Calculated properties

According to AM05, Ta5WCr4 (space group P4/mmm) has a density of states N(E) averaged over approximately E_F ± 0.2 eV of 1.009 states/eV per atom.

According to r2SCAN, Mn6ZnSn (space group #6) (pressure: 4 GPa) (remark: doubtful: the cell isn't fully relaxed) has a density of states N(E) averaged over approximately E_F ± 0.2 eV of 0.785 states/eV per atom, a spin polarisation near the Fermi level of -3.67 % and a largest on-site spin moment of 3.739 μ_B.

At the HSE06 level, Fe2In3 (space group #164) shows a density of states N(E) averaged over approximately E_F ± 0.2 eV of 0.252 states/eV per atom, a spin polarisation near the Fermi level of -9.78 % and a largest on-site spin moment of 2.909 μ_B.

At the MS0 level, W2GaC (space group #194) shows a density of states N(E) averaged over approximately E_F ± 0.2 eV of 0.510 states/eV per atom.

According to PBEsol, Li3In2 (space group #166) (biaxially strained by +1% in the (0001) plane, cell otherwise fixed) has a density of states N(E) averaged over approximately E_F ± 0.2 eV of 0.213 states/eV per atom, a strain energy per atom of 0.838 meV/atom and an average in-plane stress (σ_xx + σ_yy)/2 (tensile > 0) of 1.002 GPa.

At the PBEsol level, Ba2CaTaO6 (space group C2/m) shows a density of states N(E) averaged over approximately E_F ± 0.2 eV of 0.969 states/eV per atom.

At the mBEEF level, NbPt2SSe5 (space group P3m1) shows a density of states N(E) averaged over approximately E_F ± 0.2 eV of 0.350 states/eV per atom.

At the HSE06 level, cubic tantalum nitride shows a density of states N(E) averaged over approximately E_F ± 0.2 eV of 0.318 states/eV per atom, a mean carrier speed at the Fermi energy of 11.58 10⁵ m/s, a Voigt–Reuss–Hill shear modulus of 131.7 GPa, a VRH-averaged elastic modulus E of 353.0 GPa, a single-crystal elastic constant C11 of 796.4 GPa and a single-crystal elastic constant C12 of 153.0 GPa. Experiment gives TaN (hcp) a Young's modulus of 575.6 GPa.

At the LDA level, Cd2LaRh (space group Cmcm) shows a density of states N(E) averaged over approximately E_F ± 0.2 eV of 0.577 states/eV per atom.

According to TPSS, Ca3Y (space group #65) has a density of states N(E) averaged over approximately E_F ± 0.2 eV of 1.878 states/eV per atom and a mean carrier speed at the Fermi energy of 1.586 10⁵ m/s.

At the r2SCAN level, Sr2IrInO6 (space group C2/m) shows a density of states N(E) averaged over approximately E_F ± 0.2 eV of 0.407 states/eV per atom, a spin polarisation near the Fermi level of -99.60 % and a largest on-site spin moment of 1.161 μ_B.

At the GFN1-xTB (tight binding) level, MoS2 (molybdenum disulfide) (space group #166) (remark: doubtful: it relaxed to a cell whose proportions differ from the given one's by over 8%) shows a density of states N(E) averaged over approximately E_F ± 0.2 eV of 0.590 states/eV per atom, a mean carrier speed at the Fermi energy of 2.697 10⁵ m/s, a Voigt–Reuss–Hill shear modulus of 11.01 GPa, a VRH-averaged elastic modulus E of 29.97 GPa, a single-crystal elastic constant C11 of 67.92 GPa and a single-crystal elastic constant C12 of 18.09 GPa. Experimentally, MoS2 (phase not stated) has a Young's modulus of 270 GPa (ultrathin 2D layer).